First-principles data

clean RuO2(110), ordered monolayer of the alcohol C12H26O (R-OH → RO* + H*, R = dodecyl, H* on a surface anion), 2.55 molecules per nm², 1 per cell; BEEF-vdW on rev-vdW-DF2 geometries (remark: this kind of calculation missed its lab check; r2SCAN+rVV10's magnetism here may be an artefact; such changes were mostly too negative; without spin, though the layer may be magnetic); work function shift relative to the uncoated surface: -0.74 eV
4H-SiC(11-20) that is otherwise covered with H, reaction C2H2(g) → C2H2* (addition to dangling bonds; one C atom bonds to each site) at two top atoms that face each other across a trough (bare Si and bare C), 1.07 nm² cell; HSE06-D3(BJ)//r2SCAN+rVV10 (remark: not checked against measurements); reaction energy ΔE, separated reactants → product: -5.11 eV
orthorhombic palladium monosilicide (Pnma, orthorhombic), freestanding 0.86-nm-diameter nanowire oriented along the [001] direction, 24 atoms per repeat, as Pd12Si12, 300 K, current along the wire; PBEsol + non-self-consistent spin-orbit coupling on rescaled r2SCAN geometries (remark: not checked against measurements; partly reconstructed from the ideal cut); G_ball (ΔE_F = -0.2 eV): 2.27 G₀; G_ball (ΔE_F = -0.1 eV): 3.00 G₀; G_ball (ΔE_F = +0.1 eV): 1.98 G₀; G_ball (ΔE_F = +0.2 eV): 1.66 G₀
monoclinic HfO2 (P21/c), S on O's site next to Sn on Hf's site, charge +2, on the O site with 3 Hf at 2.04 to 2.14 Å, atom: Sn with 6 O at 2.03 to 2.22 Å, part of the defect; r2SCAN ΔSCF (remark: such values missed their lab check, which had only other elements); Sn 3d core-level binding energy shift relative to substitutional Sn on the Hf site in charge state 0: 0.66 eV; initial-state Sn 3d binding-energy shift with respect to the Sn_Hf defect with charge 0: 0.68 eV; final-state component of the Sn 3d CLS (vs. Sn_Hf with q = 0): -0.02 eV
the reaction POF3* → PF3* + O* on Rh(100); optB88-vdW//rev-vdW-DF2 (remark: the same calculation in rev-vdW-DF2 missed its lab check); activation energy from the adsorbed reactant: 0.14 eV; apparent activation energy relative to the gas-phase reactant: -0.70 eV
pristine Mo(110) slab, band of the antisymmetric Mo-N stretch of NH2 bonded to two Mo (one mode per cell) at the reacting site before the step NH2* → NH* + H* (earlier: NH2 is adsorbed alone), 1.1 nm² cell; PBEsol (remark: such values missed their lab check in r2SCAN+rVV10); wave number (harmonic): 344 cm⁻¹
half-OH, half-H terminated Ge(100)-(2×1) surface (one of each per dimer, every OH on the same side of the row) with Cl in place of 3.1 OH per nm², reaction OH(surface) + HCl(g) → Cl(surface) + H2O(g), 1.28 nm² cell; RPBE//r2SCAN+rVV10 (remark: r2SCAN+rVV10 missed its lab check on metals); coverage-averaged reaction energy, 0 → this coverage: -0.57 eV; average reaction energy from 2.3 per nm² to this coverage: -0.62 eV
orthorhombic rhodium silicide (Pnma, orthorhombic), vacancy-mediated migration of potassium, on Si's site, paired with a vacancy of Si, axes b < a < c; RPBE on r2SCAN geometries (remark: the same calculation in r2SCAN missed its lab check); Q at fixed vacancy concentration: 0.48 eV
HZO (Pc, monoclinic), silicon replacing hafnium, net spin 1 μB at charge -1 and 0 μB at charge -2; DD-r2SCAN (remark: a lower electronic state was found; the host also self-traps holes; such values missed their lab check); E_em^vert (h⁺ capture, initial q = -2): 4.13 eV
HI adsorbed on Ir(111) precovered with 1.9 (EtCp) per nm², 1.61 nm² cell; rev-vdW-DF2; I-H bond length of the adsorbed species: 1.67 Å
Si(110) with a single hydrogen atom chemisorbed on each first-layer silicon atom, etch step (*Si)Si(OH)3 + H2O2(g) → *Si(OH) + Si(OH)4(g) (H2O2 breaking the last Si-Si back bond; once the site has reacted with 2 H2O), 1.25 nm² cell; HSE06-D3(BJ)//r2SCAN+rVV10 (remark: its k-points omit Γ, so the gap may be too wide); calculated thin-slab bandgap (before the etch step, surface states included): 2.50 eV; vacuum-referenced highest occupied eigenvalue of the slab prior to the step: -5.47 eV; energy of the lowest unoccupied state of the initial slab, referenced to vacuum: -2.96 eV; calculated electronic gap of the thin slab model at the TS geometry, counting surface states: 2.25 eV
protonolysis reaction MoCl2F3(g) + HF(g) → MoClF4(g) + HCl(g); ωB97X-D3(BJ); d(Mo-Cl) for the reacting bond of reactant 1: 2.21 Å; first-reactant Mayer bond order for the Mo–Cl bond that undergoes reaction: 1.19; net charge on the Mo atom in reactant 1 by Hirshfeld partitioning: 0.91 e; H–F interatomic distance for the bond undergoing reaction in the second reactant: 0.93 Å; H-F Mayer BO (reacting bond, reactant 2): 0.97
t-Hf0.75Zr0.25O2:Sc (P42/nmc) with 12.5% Sc on the cation sublattice and 3.12% charge-compensating V_O on the O sublattice, stress-free, one quasi-random Hf21Zr7Sc4O62 cell; r2SCAN+rVV10; average Bader charge of Sc: 2.12 e; average Bader charge of Hf: 2.73 e; average Bader charge of Zr: 2.70 e; average Bader charge of O: -1.37 e
zinc-blende GeSi, defect pair of phosphorus replacing germanium and an oxygen interstitial defect, an ordered alloy, charge +1, Cs symmetry, local vibrational mode: the 7th highest of 7, in a phonon gap; r2SCAN; mode kinetic energy fraction on the defect P: 0.17; kinetic energy fraction of the mode localized on a Si neighbor at 2.29 Å from the defect P: 0.08; squared amplitude of the normalised mass-weighted eigenvector on a nearby Ge atom (highest value among 4 such atoms): 0.08; fraction of the mode's kinetic energy on a nearby Ge atom (2nd largest contribution among 4 such atoms): 0.07; fraction of the mode's kinetic energy on a nearby Ge atom (3rd largest contribution among 4 such atoms): 0.04; fractional contribution of a nearby germanium atom to the kinetic energy of the mode (4th highest of 4 such contributions): 0.04
the gas-phase protolysis InCl3 + PH3 → In(PH2)Cl2 + HCl; transition-state theory with Eckart tunneling on r2SCAN-D4//ωB97X-D3(BJ) (remark: the same calculation in ωB97M-V missed its lab check on rates); log10(k_∞/cm³ molecule⁻¹ s⁻¹) at 100 °C: -18.4; log10(k_∞/cm³ molecule⁻¹ s⁻¹) at 200 °C: -17.3; log10(k_∞/cm³ molecule⁻¹ s⁻¹) at 300 °C: -16.5; log10(k_∞/cm³ molecule⁻¹ s⁻¹) at 400 °C: -15.9
α-cristobalite SiO2(101) with 4.9 single silanols per nm², reaction O-Sb(OEt)2* + H2O → O-Sb(OH)(OEt)* + EtOH (co-reactant's ligand exchange; following O-H* + Sb(OEt)3 → O-Sb(OEt)2* + EtOH; the grafted Sb is bonded to one O of the surface), 1.63 nm² cell; transition-state theory on ωB97M-V//r2SCAN+rVV10 with a CCSD(T) cluster correction (remark: r2SCAN+rVV10 missed its lab check on barriers); log10(rate/s⁻¹) per free site from the gas at 1 Torr, 100 °C: -2.6; log10(rate/s⁻¹) per free site from the gas at 1 Torr, 200 °C: -1.7; log10(rate/s⁻¹) per free site from the gas at 1 Torr, 300 °C: -1.1; log10(rate/s⁻¹) per free site from the gas at 1 Torr, 400 °C: -0.6; log10 k_ads→TS (k in s⁻¹) at 100 °C: -0.3; log10 k_ads→TS (k in s⁻¹) at 200 °C: 2.5